DFT results

According to r²SCAN, Cs$_3$K$_2$AuBi$_2$ in #166 has a calculated bandgap energy of 0.90 eV.
According to PBEsol, ordered Zr$_2$Co$_2$Al$_{0.5}$In$_{0.5}$ in #12 has a calculated bandgap energy of 0.00 eV.
According to rev-vdW-DF2, Ge$_6$Se$_5$Te in #12 (under an applied pressure of 2 GPa) has a calculated bandgap energy of 0.00 eV.
According to PBEsol, CrB3 in R-3m (on the lattice of WB3) has a calculated bandgap energy of 0.00 eV.